According to rev-vdW-DF2, the band of the antisymmetric deformation of GeH3 bonded to Ge (2 modes per cell) at the reacting site after the step GeH4(g) → GeH3* + H* (at neighbouring atoms of two dimers in one row (bare Si and bare Ge)) on clean Si(001)-2×1 (2.4 nm² cell) (remark: not checked against measurements; the product may have lower forms) has an integrated IR absorption intensity per cell, polarised along the surface normal of 0.9 km/mol.

According to r2SCAN, a regular In–O linkage near the interface of an amorphous Al2O3 film on a bixbyite In2O3(001) surface (0.6 Å into the bixbyite In2O3 from interface 2, total charge 0, reaction: In-O + H2 → In-H + H-O) (remark: one path at one site in one model; the end is hardly a minimum; only H's modes are counted; not checked against measurements) has a zero-point energy correction to the forward activation energy, with hydrogen of -0.032 eV, a zero-point energy correction to the forward activation energy, with deuterium of -0.022 eV, a change in reverse barrier height due to zero-point energy, H case of -0.085 eV, a ZPE(transition state) − ZPE(final state) for deuterium of -0.060 eV, a zero-point energy of the products minus that of the reactants, with hydrogen of 0.053 eV and a ΔZPE of reaction for D of 0.038 eV.

At the rev-vdW-DF2//r2SCAN+rVV10 level, SiCl4 on clean hexagonal La2O3(0001) (undissociated, 0.83 molecules/nm²) (remark: not checked against measurements; at best metastable, as a reacted form is lower in r2SCAN+rVV10) shows an adsorption energy (negative if bound) of -1.45 eV.

According to non-spin-polarized r2SCAN+rVV10//rev-vdW-DF2 in VASP, the reaction SiBrCl* → SiBr* + Cl* on C49-TiSi2(021) (remark: the same calculation in rev-vdW-DF2 missed its lab check; these minima needn't be the lowest) has a forward reaction barrier relative to the local minimum directly before the TS of 0.029 eV and a transition-state energy relative to the local minimum just after it on the reaction path of 1.289 eV.

At the r2SCAN level, an O atom (of a hydroxyl; neighbours In at 2.18 Å (which has 3 O), In at 2.38 Å (6 O), In at 2.42 Å (5 O); H at 0.969 Å; 0.97 Å from the defect) at interstitial H (charge -1; as a hydroxyl; nearest metals Ga at 2.6 Å, In at 2.7 Å, In at 2.7 Å, In at 2.9 Å and Zn at 3.0 Å) in amorphous InGaZnO4 of low density (5.24 g/cm³) (remark: such values missed their lab check; a learned potential made the glass; metals trap two of the electrons, and in HSE06 such forms are almost never as stable as charge +1; includes a lasting rearrangement of the glass) shows a ¹⁷O NMR quadrupolar coupling parameter C_Q of -6.47 MHz and an EFG asymmetry parameter η of 0.51.

At the ωB97M-V//r2SCAN+rVV10 level, the reaction Al(hfac)* + 2 F* → Al vacancy + AlF2(hfac)(g) at a top Al atom (originally bonded to 5 F) on α-AlF3(11-20) (1.39 nm² supercell) (remark: not checked against measurements) shows a desorption energy of the volatile etch product of 4.44 eV.

According to r2SCAN, an O atom (bonded to 1 Ga and 3 Zn; 2.86 Å from the defect) at an O vacancy (charge 0; the missing O was bonded to 2 In and 2 Zn; nearest metals Zn at 1.7 Å, In at 2.2 Å, In at 2.6 Å, Zn at 3.0 Å and Ga at 3.1 Å) in amorphous multicomponent oxide with In, Ga and Zn cations in a mole ratio of 1:1:2 (remark: such values missed their lab check; a learned potential made the glass) has a ¹⁷O NMR quadrupolar coupling parameter C_Q of 2.42 MHz and an EFG asymmetry parameter η of 0.76.

According to r2SCAN on r2SCAN+rVV10 geometries, a C atom (in C5H7O2; bonded to O and 2 C; one of 2 alike) of reacted acetylacetone (enol) (split into C5H7O2 (on Hf) and H (on O)) on bare monoclinic-phase HfO2 (001) substrate (coverage 0.95 × 10¹⁴ cm⁻²) (remark: the surface is metastable, as it has a lower form; other products may be lower; less sure, as electrons probably drifted into a level that the hole pulls down) has a Bader charge on C in the core-hole state, including the charge of the hole of -0.42 e and an increase in the adsorbate's Bader electron population with the core hole (an overestimate of the charge transfer) of 0.26.

According to RPBE ΔSCF on r2SCAN+rVV10 geometries, a surface Mo atom (bonded to O and 10 Mo, and to O of the adsorbate; 1.1 Å below the adsorbate-free surface's top heavy atom) beside intact adsorbed iPrOH on Mo(110), with half a layer of O in threefold hollows (2×1) (coverage 0.89 per nm²) has a Mo 3d5/2 core-level binding energy relative to E_F (calibrated against one experimental peak) of 228.14 eV and a Mo 3d5/2 relative binding energy (substrate line set to zero) of 0.24 eV.

According to transition-state theory on HSE06-D3(BJ)//r2SCAN+rVV10, the etch step (*O)2Si(CH3)2 + HF(g) + NH3(g) → (*O)2SiF(CH3) + CH4(g) + NH3(g) (HF replacing CH3, with NH3 as the proton's relay) on a-SiO2 (4.1 Si-CH3/nm²) (fourfold-coordinated Si, initially 1.64/1.65 Å from its O neighbors and 1.84/1.85 Å from its C neighbors, 1.84 Å bond dissociates, 1.45 nm² simulation cell) (remark: r2SCAN+rVV10 missed its lab check on barriers; a higher saddle may lie on the way; may include the release of crowding strain; one patch of a glass that a learned potential made; one site of one small amorphous model) has a log10 of the rate constant in s⁻¹ for reaction from the adsorbed state at 25 °C of -15.2, a log10 of the rate constant in s⁻¹ for reaction from the adsorbed state at 250 °C of -4.0 and a log10 of the rate constant in s⁻¹ for reaction from the adsorbed state at 600 °C of 1.9.

At the optB88-vdW//rev-vdW-DF2 level, *CH2C(O)O → *CHC(O)O + *H over Ru(10-11) (remark: not checked against measurements) shows a reaction energy for separately adsorbed reactants and products of 0.10 eV.

According to ωB97M-V/SMD//B3LYP-D4, the cleavage of the Si–O bond by aqueous H2F3⁻ in the Si(OH)F2-OSiH3 cluster model of SiO2 (extra explicit waters: 3, etchant: 1 M, mechanism: associative) (remark: this method missed its lab check) has a relative electronic energy of intermediate 3 (adduct, separated reactants as zero) of -109.2 kJ mol⁻¹, an electronic energy of the fourth saddle point (hydrogen transfer) measured from the separated-reactant limit of -108.6 kJ mol⁻¹, a ΔE(INT4, adduct) vs. separated reactants of -108.8 kJ mol⁻¹, an electronic energy of the fifth transition state relative to the separated reactants (Si-O breaks and H transfer) of -73.6 kJ/mol and an electronic energy change from the isolated reactants to the product complex of -136.6 kJ mol⁻¹.